Relaxed structures from a DFT study of one impact of a neutral 25 eV Ar atom on Si(100)-(2×1), with one Cl on each dimer atom, after 6.8 exchanges per nm² of Cl for F; incident along the normal, aimed at a point 0.1 Å from the highest Si atom, on a line that passes 0.59 Å from F 1.5 Å above the top and 0.10 Å from Si at the top

They can include metastable forms, forms that only their symmetry keeps from distorting, and reference structures, such as a clean host or a free molecule. Many lattices were held, and may come from another functional. Learned potentials proposed many of the starting structures, and made any amorphous part.

A slab after an impact (16 F, 32 H and 144 Si atoms), relaxed in r2SCAN with the first 64 atoms held:
192
Lattice="10.8715 10.8715 0 -10.8715 10.8715 0 0 0 27.1" pbc="T T F"
H 0.805 0.805 2.004
H 1.913 1.913 2.004
H -1.914 3.522 2
H 3.523 3.523 2.004
H -0.804 4.632 2
H 4.63 4.63 2.004
H -4.63 6.241 2.004
H 0.804 6.24 2
H 6.241 6.241 2.004
H -3.523 7.348 2.004
H 1.914 7.35 2
H 7.348 7.348 2.004
H -7.35 8.958 2
H -1.913 8.959 2.004
H 3.522 8.958 2
H 8.959 8.959 2.004
H -6.24 10.068 2
H -0.805 10.066 2.004
H 4.632 10.068 2
H 10.066 10.066 2.004
H -4.632 11.675 2
H 0.805 11.677 2.004
H 6.24 11.675 2
H -3.522 12.786 2
H 1.913 12.784 2.004
H 7.35 12.786 2
H -1.914 14.393 2
H 3.523 14.395 2.004
H -0.804 15.503 2
H 4.63 15.502 2.004
H 0.804 17.111 2
H 1.914 18.221 2
Si 0 0 2.927
Si -2.718 2.718 2.927
Si 2.718 2.718 2.927
Si -5.436 5.436 2.927
Si 0 5.436 2.927
Si 5.436 5.436 2.927
Si -8.154 8.154 2.927
Si -2.718 8.154 2.927
Si 2.718 8.154 2.927
Si 8.154 8.154 2.927
Si -5.436 10.872 2.927
Si 0 10.872 2.927
Si 5.436 10.872 2.927
Si -2.718 13.589 2.927
Si 2.718 13.589 2.927
Si 0 16.307 2.927
Si -1.359 1.359 4.286
Si -4.077 4.077 4.286
Si 1.359 4.077 4.286
Si -6.795 6.795 4.286
Si -1.359 6.795 4.286
Si 4.077 6.795 4.286
Si -9.513 9.513 4.286
Si -4.077 9.513 4.286
Si 1.359 9.513 4.286
Si 6.795 9.513 4.286
Si -6.795 12.231 4.286
Si -1.359 12.231 4.286
Si 4.077 12.231 4.286
Si -4.077 14.948 4.286
Si 1.359 14.948 4.286
Si -1.359 17.666 4.286
Si -2.718 5.432 5.632
Si 0.015 8.144 5.617
Si -5.438 8.153 5.65
Si -8.159 10.874 5.63
Si -2.717 10.873 5.645
Si 2.723 10.871 5.625
Si -5.448 13.607 5.616
Si 5.438 13.587 5.627
Si -2.718 16.312 5.624
Si -0.003 19.026 5.625
Si -0.004 2.717 5.657
Si 2.71 5.433 5.662
Si 5.435 8.153 5.654
Si 8.151 10.869 5.654
Si 0.001 13.589 5.655
Si 2.719 16.308 5.657
Si -1.388 4.08 7.008
Si -4.073 6.783 6.996
Si 1.326 6.794 7.013
Si -6.811 9.517 6.995
Si -1.309 9.514 6.964
Si 4.052 9.517 6.997
Si -9.511 12.206 7.006
Si 1.387 12.222 6.992
Si 6.769 12.234 6.998
Si -4.078 12.281 6.963
Si -6.799 14.92 7.011
Si 4.099 14.937 6.999
Si -1.366 14.975 6.989
Si -4.069 17.644 6.994
Si 1.344 17.684 6.995
Si -1.353 20.358 6.994
Si -2.634 8.109 8.305
Si 0.054 10.843 8.35
Si -5.49 10.961 8.303
Si -2.745 13.643 8.345
Si -5.425 16.28 8.346
Si -5.389 5.391 8.374
Si -0.052 5.445 8.375
Si 2.687 8.164 8.352
Si 5.398 10.886 8.354
Si -8.157 13.552 8.375
Si 2.753 13.57 8.358
Si 8.114 13.593 8.359
Si -0.023 16.341 8.359
Si -2.702 18.991 8.351
Si 2.671 19.065 8.366
Si 0.005 21.703 8.354
Si -3.781 9.816 9.357
Si 4.063 6.779 9.63
Si 6.781 9.499 9.627
Si 9.501 12.215 9.631
Si -1.27 12.32 9.582
Si 1.381 14.97 9.633
Si 4.026 17.618 9.605
Si 1.336 4.07 9.657
Si -1.387 6.779 9.83
Si 1.349 9.48 9.796
Si -6.82 12.215 9.823
Si 4.061 12.216 9.792
Si -4.105 14.943 9.784
Si 6.794 14.917 9.819
Si -1.375 17.655 9.79
Si 1.329 20.376 9.806
F -4.629 8.961 10.639
Si 5.419 8.141 10.945
Si 8.136 10.859 10.946
Si -2.594 11.004 10.941
Si -0.048 2.721 10.964
Si 2.686 5.453 10.966
Si 0.039 13.629 10.966
Si 2.706 16.296 11.02
Si -2.721 5.373 11.231
Si 0.019 8.095 11.198
Si 2.707 10.842 11.169
Si -8.215 10.861 11.214
Si -5.487 13.612 11.182
Si 5.417 13.56 11.192
Si -2.748 16.299 11.167
Si -0.027 19.008 11.191
Si -5.788 7.813 11.333
Si 1.261 1.457 12.441
Si 3.94 4.132 12.446
Si 6.703 6.832 12.426
Si 4.11 9.422 12.426
Si -1.457 9.51 12.378
Si 9.429 9.562 12.428
Si -4.076 12.152 12.384
Si 1.26 12.23 12.416
Si 6.849 12.156 12.434
Si -1.354 14.855 12.412
Si -1.212 4.05 12.498
Si 1.346 6.618 12.493
Si 3.977 14.944 12.472
Si 1.357 17.568 12.472
Si -4.196 6.662 12.597
Si -6.929 9.41 12.608
Si -2.22 2.234 13.608
Si 4.886 5.929 13.607
Si 3.16 7.62 13.605
Si -3.287 8.608 13.582
Si 7.623 8.636 13.604
Si -4.979 10.326 13.59
Si 5.919 10.343 13.608
Si -0.565 11.316 13.591
Si 10.342 11.372 13.608
Si -2.261 13.035 13.595
Si 2.147 14.025 13.623
Si 0.44 15.739 13.629
Si 2.072 3.314 13.662
Si 4.837 16.699 13.79
Si 3.1 18.439 13.796
Si 0.387 5.018 13.96
F 2.58 2.787 15.102
F 5.275 5.554 15.121
F 2.833 8.027 15.128
F 8.003 8.247 15.117
F -2.869 8.301 15.102
F 5.543 10.708 15.128
F -5.257 10.779 15.106
F -0.182 10.95 15.107
F 10.715 10.965 15.12
F -2.59 13.448 15.112
F 8.245 13.427 15.132
F 2.529 13.649 15.136
F 0.08 16.113 15.149
F 5.148 16.312 15.313
F 2.704 18.757 15.318
